An O atom (bonded to 2 In and 1 Zn; 2.90 Å from the defect) (the higher in coupling of 2 such) at an O vacancy (charge 0; the missing O was bonded to 1 In, 2 Ga and 1 Zn; nearest metals In at 1.2 Å, Ga at 1.7 Å, Ga at 2.3 Å, Zn at 2.6 Å and In at 3.6 Å) in amorphous InGaZnO4 (cooled at 270 K/ps) was studied in r2SCAN meta-GGA (remark: such values missed their lab check; a learned potential made the glass), where its quadrupole coupling C_Q of ¹⁷O equals 6.17 MHz and its field-gradient asymmetry η equals 0.60.